At the r2SCAN+rVV10 level, Cs2Hg6Te7 (cesium mercury telluride) (P4_2nm) (no spin) shows a calculated Eg (direct) of 0.70 eV.